Computed values

| Crystal | Space group | Functional | ΔE relative to Pnnm [meV/atom] |
|---|---|---|---|
| In2Se | P-3m1 | SevenNet-0 (machine-learned potential) | -27.68 |